formula; theory; remark; result
amorphous Si–Al–O–N (28.9 at.% Si, 12.4 at.% Al, 23.5 at.% O and 35.2 at.% N); r2SCAN+rVV10; a learned potential made the glass; "mass density (ρ) 2.922 g cm⁻³; Young's modulus 186 GPa; ⟨CN_cation⟩ 4.05; avg. bond length 1.749 Å; formation energy per atom -1.82 eV per atom"
amorphous FeB (atomic ratio Fe:B = 87:13); r²SCAN; a learned potential made the glass; "mass density (ρ) 7.465 g cm⁻³; mean coordination number 12.4; avg. bond length 2.515 Å; formation energy per atom 0.0670 eV per atom"